Simulation summary

Compound  Symmetry  Functional  Result
Tl2CuMnBr5  Cmc21  r²SCAN+U+rVV10  modulus of the Mn atomic spin moment with SO coupling 4.55 Bohr magnetons
PaUSbN2  I4mm  DFT-r2SCAN  modulus of the U atomic spin moment with SO coupling 1.48 Bohr magnetons; net spin moment μ_S from a spin-orbit calculation 1.89 μB per formula unit
Yb4Bi3  I-43d  r²SCAN+rVV10  modulus of the Yb atomic spin moment with SO coupling 0.12 Bohr magnetons; net spin moment μ_S from a spin-orbit calculation 0.47 μB per formula unit
Fe4Au  I4/m  DFT-r2SCAN  modulus of the Fe atomic spin moment with SO coupling 2.97 Bohr magnetons; net spin moment μ_S from a spin-orbit calculation 11.56 μB per formula unit
TlSrUCl6  P-31c  r²SCAN+U  modulus of the U atomic spin moment with SO coupling 2.61 Bohr magnetons; net spin moment μ_S from a spin-orbit calculation 2.90 μB per formula unit
CoReO4  Cmmm  r²SCAN+U  modulus of the Co atomic spin moment with SO coupling 2.54 Bohr magnetons; modulus of the Re atomic spin moment with SO coupling 0.44 Bohr magnetons
Fe4NiPt3  C2/m  DFT-r2SCAN  modulus of the Fe atomic spin moment with SO coupling 3.20 Bohr magnetons; modulus of the Ni atomic spin moment with SO coupling 0.83 Bohr magnetons; modulus of the Pt atomic spin moment with SO coupling 0.40 Bohr magnetons; net spin moment μ_S from a spin-orbit calculation 14.21 μB per formula unit
VWMn4  F-43m  DFT-r2SCAN  modulus of the V atomic spin moment with SO coupling 0.87 Bohr magnetons; modulus of the Mn atomic spin moment with SO coupling 2.13 Bohr magnetons; net spin moment μ_S from a spin-orbit calculation 1.06 μB per formula unit
Tl2NpTe3  C2/m  r²SCAN+rVV10  modulus of the Np atomic spin moment with SO coupling 3.17 Bohr magnetons
Rb2Pu2ZrS6  C2/m  r²SCAN+rVV10  modulus of the Pu atomic spin moment with SO coupling 4.51 Bohr magnetons
TlNpSn2I8  P2/m  r²SCAN+U  modulus of the Np atomic spin moment with SO coupling 3.74 Bohr magnetons; net spin moment μ_S from a spin-orbit calculation 3.89 μB per formula unit
Ba2CmRuO6  Fm-3m  DFT-r2SCAN  abs(m_s) on Cm (SOC) 5.93 Bohr magnetons; modulus of the Ru atomic spin moment with SO coupling 1.48 Bohr magnetons; net spin moment μ_S from a spin-orbit calculation 3.83 μB per formula unit
Cs2OsS4  P2_1/m  r²SCAN+rVV10  modulus of the Os atomic spin moment with SO coupling 0.69 Bohr magnetons
NpOCl2  Immm  r²SCAN+rVV10  modulus of the Np atomic spin moment with SO coupling 2.32 Bohr magnetons
Hf6MnAs2  P-62m  DFT-r2SCAN  modulus of the Mn atomic spin moment with SO coupling 2.42 Bohr magnetons
CaEu(OH)2I2  Cm  DFT-r2SCAN  modulus of the Eu atomic spin moment with SO coupling 6.70 Bohr magnetons; net spin moment μ_S from a spin-orbit calculation 6.98 μB per formula unit
MnRhIr2  I4/mmm  DFT-r2SCAN  modulus of the Mn atomic spin moment with SO coupling 3.57 Bohr magnetons
Nb4W3Mn  P4/mmm  DFT-r2SCAN  modulus of the Mn atomic spin moment with SO coupling 2.61 Bohr magnetons
Sr2Eu2Bi2O  I4/mmm  r²SCAN+rVV10  modulus of the Eu atomic spin moment with SO coupling 6.64 Bohr magnetons; net spin moment μ_S from a spin-orbit calculation 13.97 μB per formula unit
CsPuIrO6  C2/m  r²SCAN+U  modulus of the Ir atomic spin moment with SO coupling 0.64 Bohr magnetons; net spin moment μ_S from a spin-orbit calculation 0.77 μB per formula unit
Fr2PaI6  Fm-3m  r²SCAN+rVV10  modulus of the Pa atomic spin moment with SO coupling 0.95 Bohr magnetons
SrPdSbO6  P312  DFT-r2SCAN  modulus of the Pd atomic spin moment with SO coupling 0.24 Bohr magnetons; net spin moment μ_S from a spin-orbit calculation 0.99 μB per formula unit
Rb3PuNb2O8  P-3m1  r²SCAN+U  modulus of the Pu atomic spin moment with SO coupling 4.25 Bohr magnetons
LaFe2AmO6  Pmn2_1  r²SCAN+U  modulus of the Fe atomic spin moment with SO coupling 3.91 Bohr magnetons; modulus of the Am atomic spin moment with SO coupling 5.23 Bohr magnetons; net spin moment μ_S from a spin-orbit calculation 5.83 μB per formula unit